Simulation summary

According to DD-RSH-CAM, PbBr2 (Pnma) (on the lattice of PbCl2) has a computed E_g of 4.0 eV.
According to HSE06, CdPb3SSeTe2 (Cm) has a computed E_g of 1.3 eV.
At the HISS level, Na4Au2PBi (Amm2) shows a computed E_g of 0.9 eV.
At the rVV10 level, WMo2S2Se4 (Cm) (+1.2% uniaxial strain along [010]) shows a computed E_g of 0.9 eV.
According to LAK, PtS2Cl2 (C2/m) (+0.8% uniaxial strain along [010]) has a computed E_g of 0.9 eV.
At the LDA level, LiTlS2 (P-4m2) shows a computed E_g of 0.8 eV.
According to HSE06, CsLiS (P-6m2) has a computed E_g of 3.5 eV.
Experimentally, Nb3Ga (Pm-3n) has a band gap of 0 eV (A15, a metal, no gap). At the HSE06 level, A15 Nb3Ga (Pm-3n) shows a computed E_g of 0.0 eV.
According to PBEsol, BeMgSe2 (C2) has a computed E_g of 2.7 eV.
According to HSE06, SnSi5 (P3m1) (on the lattice of GeSi5) (remark: doubtful) has a computed E_g of 0.3 eV.
At the HSE12s level, InSbNAs (R3m) shows a computed E_g of 0.0 eV.
According to r2SCAN+D4, SrGa2B2O7 (R32) has a computed E_g of 4.5 eV.
According to r2SCAN+D3(BJ)-ATM, Cs2Li2PtO4 (C2/m) has a computed E_g of 1.1 eV.
At the PBEsol+DMFT level, TaVCr4Ga2 (I4/mmm) shows a computed E_g of 0.0 eV.
At the PBEsol level, HfSi2GeO8 (Cmm2) (under an applied pressure of 3 GPa) shows a computed E_g of 2.7 eV.
At the MS1 level, BiSb3O8 (C2) ((001)-plane biaxial strain: +3%, cell clamped out of plane) shows a computed E_g of 2.3 eV.